At the r2SCAN level, CaSrSi4 [I-4m2] shows a 4d-projected local density of states at the Fermi level per eV per strontium atom of 0.20, a 3d-projected local density of states at the Fermi level per eV per calcium atom of 0.17 and a 3p-projected local density of states at the Fermi level per eV per silicon atom of 0.21.
According to r2SCAN, AlCuPdZr [P-3m1] has an unscreened Drude plasma energy of 3.66 eV, a smallest principal Drude plasma energy ħω_p of 2.15 eV, a ħω of the lowest plasmon of 14.02 eV, a solar-weighted absorptance of an optically thick sample of 48 %, a T_vis of a 10 nm film of 24 % and a width of the hyperbolic region of 0.00 eV.
According to r2SCAN+U, V3Si2O8 [Pc] has a dE_g/dP of -5.9 meV/GPa, a calculated dE_g/d ln V of 1.08 eV, a calculated change in the smallest direct energy gap per unit volumetric strain of 1.20 eV, a logarithmic volume derivative of the magnetic moment of 0.27 and a bulk modulus B of 185 GPa.
At the r2SCAN+rVV10 level, C22H26Br2N2O2 [P-1] shows an electric field gradient Vzz at O of 13.4 ×10²¹ V/m², a (Vxx − Vyy)/Vzz at the O site of 0.39, a magnitude of the O quadrupole coupling constant of 8.27 MHz, an O NQR frequency ν_NQR (highest line) of 2.41 MHz, an electric field gradient Vzz at N of -7.34 ×10²¹ V/m² and a (Vxx − Vyy)/Vzz at the N site of 0.10.
At the r2SCAN level, VPbCsO4 [P2_1/m] shows an electron effective mass me* along the a direction of 2.8 m₀, an electron mass parallel to the b-axis of 3.5 m₀ and an effective electron mass along c* of 30 m₀.
At the r2SCAN+rVV10 level, TiPbOF4 [Pbcm] shows a Pb 6s orbital occupancy per atom of 1.9, a Pb 6s-band center vs. VBM (occupied states) of -4.00 eV, a Pb 6p orbital occupancy per atom of 0.6, a Pb 6p-band center vs. VBM (occupied states) of -3.14 eV, a Ti 3d orbital occupancy per atom of 1.8 and a Ti 3d-band center vs. VBM (occupied states) of -3.06 eV.
At the r2SCAN level, ZnAuMgY [F-43m] shows an avg. Bader charge (Y) of 1.63 e, an avg. Bader charge (Mg) of 1.53 e, an avg. Bader charge (Au) of -2.14 e and an avg. Bader charge (Zn) of -1.02 e.
At the r2SCAN level, CrPt6Al [P4/mmm] shows a mean Cr Bader volume of 9.5 Å3, a mean Pt Bader volume of 17.3 Å3 and a mean Al Bader volume of 5.1 Å3.
At the r2SCAN level, KYSe2O6 [Pnma] shows an electric field gradient Vzz at K of 1.66 ×10²¹ V/m², a (Vxx − Vyy)/Vzz at the K site of 0.01, a magnitude of the K quadrupole coupling constant of 2.42 MHz, a K NQR frequency ν_NQR (highest line) of 1.21 MHz, an electric field gradient Vzz at Y of -2.11 ×10²¹ V/m² and a (Vxx − Vyy)/Vzz at the Y site of 0.56.
At the r2SCAN level, Sn2Pd3Se2 [R-3m] shows a lightness (L*) of 77, a color coordinate a* of 3, a CIELAB b* of 3 and a chroma (C*ab) of 5.
According to r2SCAN, OsAgNaCl6 [P-31c] has an avg. Bader charge (Na) of 0.88 e, an avg. Bader charge (Ag) of 0.69 e, an avg. Bader charge (Os) of 1.50 e and an avg. Bader charge (Cl) of -0.51 e.
According to r2SCAN+rVV10, TiK2At6 [Fm-3m] has a mean K Bader volume of 25.8 Å3, a mean Ti Bader volume of 11.3 Å3 and a mean At Bader volume of 53.2 Å3.